At the HSE06-D3(BJ)//r2SCAN+rVV10 level, bis(N,N'-diisopropylacetamidinato)cobalt adsorbed on a full inhibitor layer of (dimethylamino)trimethylsilane (bound by SiMe3(NMe2) + H* → SiC3H9* + C2H7N; 0.7 per nm²) on methylated amorphous SiO₂ as a model for SiOCH, with 2.8 Si–CH₃ nm⁻² and 1.4 OH nm⁻² (slab cell with a surface area of 1.45 nm²) (remark: not checked against measurements; one patch of a glass that a learned potential made; the slab may have a lower form) shows a molecular E_ads, negative for exothermic adsorption of -0.95 eV.

At the r2SCAN+rVV10 level, MoCl5 adsorbed on a full inhibitor layer of butanethiol (bound by BuSH → C4H9S* + ½ H2; 6.1 per nm²), less one molecule per cell, on bare W(110) (1.48 nm² cell) (remark: not checked against measurements; it binds more strongly between the inhibitors; the adsorbed precursor is ionized, so this holds only at about one per cell; the reference layer relaxed to a lower form) shows a molecular E_ads, negative for exothermic adsorption of -2.20 eV.

At the rev-vdW-DF2//r2SCAN+rVV10 level, dicarbonyl(cyclopentadienyl)cobalt adsorbed on amorphous HfO₂ film surface with an areal OH density of 6.7/nm² (slab cell with a surface area of 1.19 nm²) (remark: not checked against measurements; one patch of a glass that a learned potential made) shows a molecular E_ads, negative for exothermic adsorption of -0.79 eV.

According to r2SCAN+rVV10, Mo(CO)6 adsorbed on a full inhibitor layer of 2,2,6,6-tetramethyl-3,5-heptanedione (enol) (bound by Hthd → C11H19O2* + ½ H2; 1.7 per nm²), less one molecule per cell, on bare TiN(100) (1.78 nm² cell) (remark: not checked against measurements; its electronic state is in doubt) has a molecular E_ads, negative for exothermic adsorption of -1.67 eV.

At the optB88-vdW//r2SCAN+rVV10 level, TaCl5 adsorbed on a full inhibitor layer of (dimethylamino)trimethylsilane (bound by SiMe3(NMe2) → SiC5H14N* + ½ H2; 1.9 per nm²), less one molecule per cell, on Ru(0001) (clean surface) (slab cell with a surface area of 1.57 nm²) (remark: not checked against measurements) shows a molecular E_ads, negative for exothermic adsorption of -3.67 eV.